Calculated properties

ScKS<sub>2</sub> (space group R-3m) | SOGGA (remark: without LO-TO splitting) | top optical phonon 335 cm⁻¹
In<sub>3</sub>Ru (space group P4<sub>2</sub>/mnm), (110) in-plane biaxial strain of +2.4% | PBEsol (remark: without LO-TO splitting) | top optical phonon 257 cm⁻¹
NbPt2 (space group Immm), +3% uniaxial strain along [010], other dimensions held | PBEsol (remark: without LO-TO splitting) | top optical phonon 180 cm⁻¹
GaTaO<sub>4</sub> (gallium tantalate) (space group Cmmm) | PBEsol (remark: without LO-TO splitting) | top optical phonon 818 cm⁻¹